Computed values

skutterudite CeRu₄Sb₁₂ | r²SCAN | cell volume per atom 23.9 A^3/atom
Pt2 Y1 Zn9 (I4₁/amd) | r²SCAN | ρ 9.47 g/cm³ | energy relative to the most stable decomposition products 21 meV/atom | cohesive energy 2.83 eV atom⁻¹ | density of states at the Fermi level 0.43 per eV per atom
Hf1 Na1 Nb1 O6 Sr1 (F4̄3m) | HSE06 | calculated lowest direct bandgap 4.00 eV | calculated E_gap with SO coupling 3.95 eV
Bi7GaGe8Te20 (P3m1) | r2SCAN+D4 | formation energy per atom -0.14 eV atom⁻¹